Calculated properties

polar orthorhombic (Pca21) Hf0.5Zr0.5O2 with La on 3.12% of the cation sites, Gd on 3.12% of the cation sites and compensating vacancies on 1.56% of the O sites, stress-free, one quasi-random Hf15Zr15LaGdO63 cell, single domain, axis 1 the long one and 3 along the polarization as counted from fluorite by r2SCAN+rVV10 (remark: not checked against measurements) -> piezoelectric constant e33 -1.61 C/m², piezoelectric constant e31 -1.44 C/m², piezoelectric constant e32 -1.77 C/m², piezoelectric constant e15 -0.21 C/m², piezoelectric constant e24 0.64 C/m²
Ta(CH3)2Cl2 surface species on a TaSi2(10-12) slab with silicon termination by r2SCAN+rVV10//rev-vdW-DF2 (remark: the same calculation in rev-vdW-DF2 missed its lab check; the surface itself rearranges; some starts fell apart, so it may be short-lived) -> formation energy (against Ta(s), CH4(g), HCl(g) and H2(g)) -1.54 eV
4H-SiC in P63mc, Cl migration by the interstitial mechanism, path: the lowest for long-range travel within one plane, charge +1 by r²SCAN (remark: not checked against measurements) -> migration barrier 1.98 eV, migration volume (positive if pressure raises the barrier) 2.2 Å³, slope of the migration barrier with tensile biaxial strain in the (001) plane -330 meV/%, slope of the migration barrier with tensile strain under uniaxial stress along [100] (minimum over orientations) -198 meV/%, slope of the migration barrier with tensile strain under uniaxial stress along [100] (maximum over orientations) 0 meV/%
5-layer stack of WSe2 in AbA BcB AbA BcB CaC stacking, sites lettered from the bottom, anions in capitals by optB86b-vdW (remark: not checked against measurements) -> valence band maximum relative to the vacuum above -5.115 eV, conduction band minimum relative to the vacuum above -4.031 eV
CCCHCHCC(a) → CCHCHCC(a) + C(a) on the molybdenum (321) surface by harmonic transition-state theory on RPBE//rev-vdW-DF2 -> log10 of the forward rate constant in s⁻¹ (200 °C) 0.2, log10 of the forward rate constant in s⁻¹ (300 °C) 2.4, log10 of the forward rate constant in s⁻¹ (400 °C) 4.0, log10 of the backward rate constant in s⁻¹ (300 °C, per site at unit coverages) 1.7
baddeleyite-type hafnium oxide, Hf-site Gd by HSE -> distance from the Gd atom to its nearest neighbour, O (charge +1) 2.18 Å, displacement of the Gd atom from the lattice site (charge +1) 0.18 Å
a single Ag adatom on bare GaAs(110), unreacted with the surface by GGA-PBEsol (remark: the same calculation in r2SCAN+rVV10 missed its lab check) -> binding energy against the free atom (positive if bound) 1.88 eV
α-cristobalite SiO2(101) slab with single (Q3) silanols at a coverage of 4.9 nm⁻², surface O atom (bonded to H and Si, and to Hf of the adsorbate; level with the adsorbate-free surface's top heavy atom) beside the adsorbed product of the step Hf-O-H* + Sn(NMe2)4 → Hf-O-Sn(NMe2)3* + HNMe2 (earlier: HfCl4 binds at O-H and loses Cl as HCl, then H2O replaces the grafted group's Cl with OH, releasing HCl (three times)), coverage 0.61 per nm² by r2SCAN ΔSCF on r2SCAN+rVV10 geometries (remark: its lab check passed, but had no case like this; the product may have lower forms) -> core-level O 1s binding energy (from the vacuum level of the adsorbate-free surface, calibrated to one measured line) 539.43 eV, core-level O 1s binding-energy shift (relative to the substrate's own line) 1.46 eV, initial-state part of the O 1s shift (relative to the substrate's own line) 1.32 eV, final-state (screening) part of the O 1s shift (relative to the substrate's own line) 0.14 eV
molecular N2 interstitial defect in low-density a-InGaZnO4 (5.24 g/cc), charge 0, as an N2 molecule, with N bonded to no metal, and N bonded to no metal by r²SCAN (remark: a learned potential made the glass) -> N-N bond length 1.093 Å, highest harmonic wavenumber of the defect's atoms, with the host held 2423 cm-1, mean Bader charge of that N -0.01 e
amorphous In-Ga-Zn oxide (In:Ga:Zn = 2:1:1), O atom (bonded to 1 In, 1 Ga and 1 Zn; 1.76 Å from the defect) at interstitial H (charge -1; as a hydroxyl; nearest metals In at 2.5 Å, In at 2.7 Å, Zn at 2.8 Å, Zn at 2.8 Å and In at 2.9 Å) by r²SCAN (remark: such values missed their lab check; a learned potential made the glass; the structure isn't a minimum in HSE06; metals trap two of the electrons, and in HSE06 such forms are almost never as stable as charge +1; includes a lasting rearrangement of the glass; the sign means little, as η is near 1) -> quadrupole coupling C_Q of ¹⁷O 4.38 MHz, field-gradient asymmetry η 0.94
fluorinated β-Ga2O3(010) with 11.6 F/nm², reaction Ga* + 3 F* + Hacac(g) → Ga vacancy + GaF2(acac)(g) + HF(g) at a top Ga atom (originally bonded to 3 F and 2 O), 1.37 nm² cell by ωB97M-V//r2SCAN+rVV10 (remark: r2SCAN+rVV10 missed its lab check on which materials etch; the surface is metastable, as it has a lower form) -> overall reaction energy per atom removed 3.79 eV
In-Ga-Zn oxide (amorphous, 4:1:1 metal atomic ratio), 13 O atoms (those within 4 Å of the defect) at interstitial H (charge -1; as H on metal; nearest metals In at 1.9 Å, In at 2.1 Å, In at 2.9 Å, In at 3.0 Å and Zn at 3.4 Å) by r²SCAN (remark: not checked against measurements; a learned potential made the glass; usually not the lowest form at this charge; without the cell's charged background, about 0.2 eV higher per unit of positive charge) -> mean initial-state O 1s binding-energy shift (relative to the same atoms without the defect) -0.15 eV
silver in Fm-3m, no. 225, brittle cleavage along a (111) sheet of Cu solutes occupying Ag lattice sites, 3.42 Cu per nm² or 1 per 4 primitive cells of the plane, neutral cell, cut between atomic planes 2.37 Å apart, with Cu on the relaxed surface after cleaving by r²SCAN -> Bader charge of Cu 0.06 e, shortest Cu-Ag distance 2.687 Å, height of Cu above the outermost host atom -0.22 Å
zinc oxide, N interstitial defect, net spin 0 μB at charge +3 and 1 μB at charge +2 by DD-r2SCAN + one-dimensional multiphonon theory with HSE06 coupling (remark: the same atoms are lower as another defect; one charge is never the lowest (negative U); from an extrapolated curve; other routes probably dominate; such values missed their lab check badly, and real capture can be far faster) -> direct multiphonon capture cross-section at 300 K (electron capture at charge +3) 9.1e-18 cm²
β-Si3N4(0001) with 6.0 OH and 6.0 NH per nm², reaction Hacac → acac* + H* (by O-H scission, opening one of the surface's Si-N bonds; Hacac = acetylacetone (enol)), 1.50 nm² cell, gas at 10 Pa by transition-state theory on HSE06-D3(BJ)//r2SCAN+rVV10 (remark: r2SCAN+rVV10 missed its lab check on sticking probabilities; the slab has a lower form; with estimated vibrations) -> log10 of the rate constant of the reaction from the adsorbed state in s⁻¹ (250 °C) -8.8
the gas-phase ion-pair formation e⁻ + AsCl2 → AsCl⁺ + Cl⁻ + e⁻ by CCSD(T)//ωB97X-D3(BJ) (remark: not checked against measurements) -> thermochemical threshold energy at 0 K 8.49 eV